CuHg2AlS4 (I-42m) was studied in HSE06, where its calculated smallest direct gap equals 1.481 eV.
Within HSE03, InGaAl2N4 (I-42m) (under biaxial strain of +1.2% in the (001) plane) is found to have a calculated smallest direct gap of 2.877 eV.
Within r2SCAN, Mg4Se3Te (Cm) is found to have a shortest distance from Mg to its first shell of neighbours of 2.568 Å and a longest distance from Mg to its first shell of neighbours of 2.761 Å.
Sr2PtPd (Fm-3m) was studied in r2SCAN, where its formation energy equals -0.68 eV/atom.
Within PBEsol, ScInGaN3 (P3m1) is found to have a long-wavelength refractive index (mean over directions) of 3.073.
Within PBEsol, LiZn2AlS4 (I-42m) is found to have an elastic constant C13 of 52.98 GPa, an elastic constant C33 of 85.91 GPa, an elastic constant C44 of 39.83 GPa, a Poisson's ratio (Hill average) of 0.307, a longitudinal speed of sound in a polycrystal of 5.642 km/s and a transverse speed of sound in a polycrystal of 2.978 km/s.
Within PBEsol, Ga2TaAsO8 (Cmmm) (under biaxial strain of -3.6% in the (010) plane) (remark: without LO-TO splitting) is found to have a highest zone-center phonon frequency of 992 cm-1.
InGa3Al2P6 (P3m1) was studied in PET-OMat-S (machine-learned potential), where its formation energy equals -0.44 eV/atom.
Al4P3Sb (Amm2) (uniaxial strain ∥ [100]: -2.4%) was studied in r2SCAN (remark: without LO-TO splitting), where its highest zone-center phonon frequency equals 436 cm-1.
2H-ScCuO2 (P63/mmc) (under +3.38% shear between [0001] and [11-20]) was studied in PET-OMAD-S (machine-learned potential), where its energy relative to the unstrained cell equals 0.590 meV/atom and its shear stress equals 0.583 GPa.
Within PBEsol, In4AlGaP2As4 (Cm) (under biaxial strain of +0.75% in the (001) plane) (remark: without LO-TO splitting) is found to have a highest zone-center phonon frequency of 344 cm-1.
Sr2ScRuO6 (Fm-3m) (on the lattice of Ba2ScRuO6) was studied in LDA, where its net magnetic moment equals 0.17 μB/atom.